Formula & Space group & Theory & Result \\
\hline
Nb6WIn & Pm-3 & r2SCAN meta-GGA & 5p-projected electron count per In site in the occupied bands 2.4; indium 5p band centre (filled states only, Fermi level at zero) -2.53 eV \\
BiAuTe & P3m1 & r²SCAN+rVV10 & 6s-projected electron count per Bi site in the occupied bands 1.9; bismuth 6s band centre (filled states only, Fermi level at zero) -11.14 eV; 6p-projected electron count per Bi site in the occupied bands 3.0; bismuth 6p band centre (filled states only, Fermi level at zero) -3.45 eV; 5d-projected electron count per Au site in the occupied bands 9.6; gold 5d band centre (filled states only, Fermi level at zero) -5.00 eV \\
Rb3B6O10Cl & R3m & r2SCAN meta-GGA & 4p-projected electron count per Rb site in the occupied bands 6.0; DOS-weighted average of E − E_VBM over occupied Rb 4p states -8.18 eV; 2p-projected electron count per B site in the occupied bands 1.1; DOS-weighted average of E − E_VBM over occupied B 2p states -5.44 eV; 2p-projected electron count per O site in the occupied bands 4.9; DOS-weighted average of E − E_VBM over occupied O 2p states -3.24 eV \\
Ca2RhCuGa & Imm2 & r2SCAN meta-GGA & 4p-projected electron count per Ga site in the occupied bands 2.8; gallium 4p band centre (filled states only, Fermi level at zero) -2.57 eV \\
LiMgPtGe & F-43m & r2SCAN meta-GGA & 5d-projected electron count per Pt site in the occupied bands 9.2; platinum 5d band centre (filled states only, Fermi level at zero) -3.69 eV; 4s-projected electron count per Ge site in the occupied bands 1.6; germanium 4s band centre (filled states only, Fermi level at zero) -9.10 eV; 4p-projected electron count per Ge site in the occupied bands 3.6; germanium 4p band centre (filled states only, Fermi level at zero) -3.51 eV \\
La2Rh2Ga & Immm & r2SCAN meta-GGA & 4s-projected electron count per Ga site in the occupied bands 1.2; gallium 4s band centre (filled states only, Fermi level at zero) -6.74 eV; 4p-projected electron count per Ga site in the occupied bands 2.0; gallium 4p band centre (filled states only, Fermi level at zero) -2.46 eV \\
Sr2LaFe3O9 & P-3m1 & r²SCAN+U & 2p-projected electron count per O site in the occupied bands 5.1; DOS-weighted average of E − E_VBM over occupied O 2p states -2.55 eV \\
As2Te2S & P-1 & r²SCAN+rVV10 & 4s-projected electron count per As site in the occupied bands 1.8; DOS-weighted average of E − E_VBM over occupied As 4s states -10.68 eV; 4p-projected electron count per As site in the occupied bands 3.0; DOS-weighted average of E − E_VBM over occupied As 4p states -4.06 eV; 5s-projected electron count per Te site in the occupied bands 1.9; DOS-weighted average of E − E_VBM over occupied Te 5s states -10.81 eV \\
Y3Ru2Rh & Cmmm & r2SCAN meta-GGA & 4d-projected electron count per Y site in the occupied bands 2.0; yttrium 4d band centre (filled states only, Fermi level at zero) -1.96 eV; 4d-projected electron count per Ru site in the occupied bands 7.5; ruthenium 4d band centre (filled states only, Fermi level at zero) -1.46 eV; 4d-projected electron count per Rh site in the occupied bands 8.4; rhodium 4d band centre (filled states only, Fermi level at zero) -2.20 eV \\
TaNi2Te2 & Pnma & r²SCAN+rVV10 & 5p-projected electron count per Te site in the occupied bands 4.3; tellurium 5p band centre (filled states only, Fermi level at zero) -3.77 eV \\
PdTeI6 & C2/m & r²SCAN+rVV10 & 4d-projected electron count per Pd site in the occupied bands 9.1; DOS-weighted average of E − E_VBM over occupied Pd 4d states -2.27 eV; 5s-projected electron count per Te site in the occupied bands 2.0; DOS-weighted average of E − E_VBM over occupied Te 5s states -11.83 eV; 5p-projected electron count per Te site in the occupied bands 3.2; 5p-projected electron count per I site in the occupied bands 5.1 \\
TiCoIrIn & F-43m & r2SCAN meta-GGA & 3d-projected electron count per Ti site in the occupied bands 2.8; titanium 3d band centre (filled states only, Fermi level at zero) -2.38 eV; 3d-projected electron count per Co site in the occupied bands 7.8; cobalt 3d band centre (filled states only, Fermi level at zero) -2.20 eV; 5d-projected electron count per Ir site in the occupied bands 8.1; iridium 5d band centre (filled states only, Fermi level at zero) -3.09 eV \\
ordered Cu2Sn0.5Ge0.5 & Cmcm & r2SCAN meta-GGA & 4s-projected electron count per Ge site in the occupied bands 1.6; germanium 4s band centre (filled states only, Fermi level at zero) -8.94 eV; 4p-projected electron count per Ge site in the occupied bands 3.3; germanium 4p band centre (filled states only, Fermi level at zero) -4.04 eV \\
C14H24AuKN2O6S2 & P-1 & r²SCAN+rVV10 & 2p-projected electron count per O site in the occupied bands 4.4; DOS-weighted average of E − E_VBM over occupied O 2p states -3.85 eV; 2p-projected electron count per N site in the occupied bands 3.6; DOS-weighted average of E − E_VBM over occupied N 2p states -3.03 eV; 1s-projected electron count per H site in the occupied bands 0.7; DOS-weighted average of E − E_VBM over occupied H 1s states -5.27 eV \\
Sn(IO3)4 & P-1 & r²SCAN+rVV10 & 5s-projected electron count per Sn site in the occupied bands 0.6; DOS-weighted average of E − E_VBM over occupied Sn 5s states -7.37 eV; 5p-projected electron count per Sn site in the occupied bands 0.9; DOS-weighted average of E − E_VBM over occupied Sn 5p states -4.94 eV; 5p-projected electron count per I site in the occupied bands 2.2; DOS-weighted average of E − E_VBM over occupied I 5p states -5.15 eV \\
C21H13BF2N2S & P-1 & r²SCAN+rVV10 & 2p-projected electron count per C site in the occupied bands 2.8; DOS-weighted average of E − E_VBM over occupied C 2p states -5.05 eV; 1s-projected electron count per H site in the occupied bands 0.7; DOS-weighted average of E − E_VBM over occupied H 1s states -6.30 eV; 2p-projected electron count per B site in the occupied bands 1.1; DOS-weighted average of E − E_VBM over occupied B 2p states -7.29 eV \\
Y2Rh5SnB2 & P4/mbm & r2SCAN meta-GGA & 4d-projected electron count per Y site in the occupied bands 2.0; yttrium 4d band centre (filled states only, Fermi level at zero) -3.30 eV; 4d-projected electron count per Rh site in the occupied bands 8.3; rhodium 4d band centre (filled states only, Fermi level at zero) -3.06 eV; 5s-projected electron count per Sn site in the occupied bands 1.3; tin 5s band centre (filled states only, Fermi level at zero) -8.54 eV \\
Pd3AuBi2Sb6 & R-3 & r2SCAN meta-GGA & 6p-projected electron count per Bi site in the occupied bands 3.1; bismuth 6p band centre (filled states only, Fermi level at zero) -2.88 eV; 5s-projected electron count per Sb site in the occupied bands 1.8; antimony 5s band centre (filled states only, Fermi level at zero) -9.40 eV; 5p-projected electron count per Sb site in the occupied bands 3.3; antimony 5p band centre (filled states only, Fermi level at zero) -3.23 eV \\
La8Ag2Ga & C2/m & r2SCAN meta-GGA & 5d-projected electron count per La site in the occupied bands 2.3; lanthanum 5d band centre (filled states only, Fermi level at zero) -1.13 eV; 4f-projected electron count per La site in the occupied bands 0.1; lanthanum 4f band centre (filled states only, Fermi level at zero) -0.80 eV; 4d-projected electron count per Ag site in the occupied bands 9.7; silver 4d band centre (filled states only, Fermi level at zero) -5.15 eV \\
CsAc2PtO5 & P4/mbm & r2SCAN meta-GGA & 5f-projected electron count per Ac site in the occupied bands 0.4; DOS-weighted average of E − E_VBM over occupied Ac 5f states -2.24 eV; 2p-projected electron count per O site in the occupied bands 4.8; DOS-weighted average of E − E_VBM over occupied O 2p states -2.37 eV \\
Sr2HfSnO6 & P21/c & r2SCAN meta-GGA & 5d-projected electron count per Hf site in the occupied bands 1.8; DOS-weighted average of E − E_VBM over occupied Hf 5d states -2.62 eV; 5s-projected electron count per Sn site in the occupied bands 0.6; DOS-weighted average of E − E_VBM over occupied Sn 5s states -6.04 eV; 5p-projected electron count per Sn site in the occupied bands 0.9; DOS-weighted average of E − E_VBM over occupied Sn 5p states -3.53 eV \\
Ra2Cu(PO4)2 & C2/m & r²SCAN+U & 3d-projected electron count per Cu site in the occupied bands 9.2; DOS-weighted average of E − E_VBM over occupied Cu 3d states -3.34 eV; 3p-projected electron count per P site in the occupied bands 1.1; DOS-weighted average of E − E_VBM over occupied P 3p states -4.69 eV; 2p-projected electron count per O site in the occupied bands 5.1; DOS-weighted average of E − E_VBM over occupied O 2p states -2.54 eV \\
Cu2WTe4 & I-42m & r²SCAN+rVV10 & 5p-projected electron count per Te site in the occupied bands 4.3; DOS-weighted average of E − E_VBM over occupied Te 5p states -2.91 eV \\
La7Ag & Fm-3m & r2SCAN meta-GGA & 5d-projected electron count per La site in the occupied bands 2.4; lanthanum 5d band centre (filled states only, Fermi level at zero) -0.87 eV; 4f-projected electron count per La site in the occupied bands 0.1; lanthanum 4f band centre (filled states only, Fermi level at zero) -0.59 eV; 4d-projected electron count per Ag site in the occupied bands 9.8; silver 4d band centre (filled states only, Fermi level at zero) -4.25 eV \\